Computed values

Calculations on Sr<sub>7</sub>Sn(BO<sub>3</sub>)<sub>6</sub> (space group R-3) with r²SCAN (remark: without LO-TO splitting) yield a top zone-centre optical mode of 1351 cm^-1. Calculations on LaI3 (space group Cmcm) with r2SCAN+rVV10 (remark: without LO-TO splitting) yield a top zone-centre optical mode of 144 cm^-1.